DFT results

With r2SCAN, we obtain for CaAuZnGa2 (space group Imm2) an electrons per atom (filled shells, Ga 4p) of 2.8 and a band centre from the Fermi level (filled shells, Ga 4p) of -3.08 eV. With r2SCAN, we obtain for InKGe (space group P4/nmm, #129) a volume of 29.2 Å³/atom. With r2SCAN+rVV10, we obtain for C₁₀H₁₆N₄O₈P₂ (space group P1̄, #2) an energy above hull of 142 meV/atom, a cohesive energy of 4.79 eV/atom and a density of 1.78 g/cm³. With r2SCAN, we obtain for Zn₄Ag (space group Immm, #71) a resistivity times mean free path along worst axis of 11.5 ×10⁻¹⁶ Ω m².